We ran HSE06@PBE on LiNbO<sub>3</sub> in P4/mbm, tetragonal and found that its calculated band gap is 3.67 eV. As measured, LiNbO3 (trigonal, R3c) has a band gap of 4.0 eV.

We ran r²SCAN0 on MgO<sub>2</sub>Sn in P2<sub>1</sub>/m, monoclinic (under uniaxial strain of +0.5% in the [010] direction) and found that its calculated band gap is 3.51 eV.

When HgSe<sub>4</sub>TeZn<sub>4</sub> in Imm2, orthorhombic ((001) in-plane biaxial strain of +1.2%) is calculated with r2SCAN meta-GGA, the calculated band gap is 0.82 eV.

When AsClCuIn in I2<sub>1</sub>2<sub>1</sub>2<sub>1</sub>, orthorhombic ((001) in-plane biaxial strain of +3.6%) is calculated with DFT (PBEsol) (remark: doubtful: the gap is so narrow that the bands may be crossed or inverted), the calculated band gap is 0.10 eV.

We ran rev-vdW-DF2 on AlB2N2P in P3m1 and found that its calculated band gap is 0.00 eV.

We ran DFT (PBEsol) on a freestanding sheet of GeS<sub>8</sub>Sb<sub>4</sub>Sn (remark: doubtful: the gap is so narrow that the bands may be crossed or inverted) and found that its calculated band gap is 0.03 eV.

We ran HSE06 hybrid DFT on AlBNAs in R3m and found that its calculated band gap is 0.98 eV.

We ran PBE0@PBE on ordered Mg<sub>0.375</sub>Zn<sub>0.625</sub>O in Pm, monoclinic (applied [001]–[010] shear of +0.75%) and found that its calculated band gap is 4.01 eV.

We ran GW (G0W0@PBE) on O<sub>2</sub>Ti in P4<sub>2</sub>/nmc, tetragonal (constrained to the ZrO<sub>2</sub> lattice) and found that its calculated band gap is 2.72 eV. Experiment gives unstrained O2Ti (anatase, I41/amd) a band gap of 3.2 eV (bulk).

When ordered PdSe<sub>0.5</sub>Te<sub>0.5</sub> in P-6m2, hexagonal ((11-20)-plane biaxial strain: +2%, cell clamped out of plane) is calculated with DFT (PBE), the calculated band gap is 0.00 eV.

When HgSeSnTe in P4/mmm, tetragonal is calculated with vdW-DF-cx, the calculated band gap is 0.00 eV.

When ordered Ge<sub>0.875</sub>Si<sub>0.125</sub> in Cmm2, orthorhombic ((001) in-plane biaxial strain of -1%) is calculated with DFT (PBEsol), the calculated band gap is 0.00 eV.

We ran vdW-DF-cx on InN<sub>6</sub>Sc<sub>4</sub>Y in Amm2, orthorhombic ((001) in-plane biaxial strain of -2.4%) and found that its calculated band gap is 1.01 eV.

We ran DFT (PBE) on As<sub>4</sub>Mo<sub>4</sub>PW in Cm, monoclinic ((001) in-plane biaxial strain of +2.4%) and found that its calculated band gap is 0.00 eV.

When GaBP2 in P3m1 (+1% biaxial strain in the (0001) plane, other dimensions held) is calculated with GW (G0W0@PBEsol), the calculated band gap is 1.08 eV.

When Br<sub>2</sub>CsIPb in P4/mmm, tetragonal is calculated with SCAN, the calculated band gap is 1.53 eV.

When Ge in I4/mmm (started as I4/mmm) is calculated with DFT (PBEsol), the calculated band gap is 0.00 eV.

When FeNi3 in Pm-3m (on the lattice of FePd3) is calculated with DFT (PBE), the calculated band gap is 0.00 eV.

We ran PW91 on BaHfO<sub>6</sub>PbSr in F-43m, cubic and found that its calculated band gap is 2.01 eV.

We ran HSEsol on GaIn<sub>2</sub>N<sub>3</sub> in P3m1, trigonal and found that its calculated band gap is 1.01 eV.

We ran DFT (PBEsol) on Bi<sub>2</sub>O<sub>5</sub> in Cmmm, orthorhombic and found that its calculated band gap is 0.00 eV.

We ran HSE06 hybrid DFT on a sheet of PtSe2 and found that its calculated band gap is 1.93 eV.

When C<sub>2</sub>GeMgN<sub>4</sub> in C2/m, monoclinic is calculated with HSE06@PBE, the calculated band gap is 1.62 eV.

When β-N<sub>4</sub>Si<sub>3</sub> ((0001)-plane biaxial strain: +1.5%, cell clamped out of plane) is calculated with DFT (PBE), the calculated band gap is 4.33 eV. Experiment gives unstrained N4Si3 (amorphous) a band gap of 5.0 eV (stoichiometric).

When rock-salt CsCl in Fm-3m (+1% uniaxial strain along [110]) is calculated with revPBE+D3, the calculated band gap is 4.98 eV. When unstrained CsCl (Pm-3m) is measured, the band gap is 8.1 eV.

We ran HSE06 hybrid DFT on O<sub>4</sub>SiTi in P2, monoclinic ((001) in-plane biaxial strain of -1%) and found that its calculated band gap is 5.81 eV.

We ran WC on CoCu in P4/mmm, tetragonal and found that its calculated band gap is 0.00 eV.

We ran DFT (PBE) on Al<sub>3</sub>Pt<sub>2</sub> in P-3m1, trigonal ((0001)-plane biaxial strain: -2.4%, cell clamped out of plane) and found that its calculated band gap is 0.00 eV.

We ran HSE06 hybrid DFT on GeSi<sub>5</sub> in C2/m, monoclinic (under uniaxial strain of +2% in the [010] direction) and found that its calculated band gap is 0.96 eV.

When Hg5S3Se2 in R-3m is calculated with DFT (PBEsol), the calculated band gap is 0.00 eV.

When La2Ag4PbGa in R-3m (+3.6% shear strain between [1-100] and [0001]) is calculated with DFT-LDA, the calculated band gap is 0.00 eV.

We ran HSE06@PBE on CuPt-ordered Ga<sub>0.5</sub>Al<sub>0.5</sub>As (under 0.5 GPa) and found that its calculated band gap is 1.43 eV.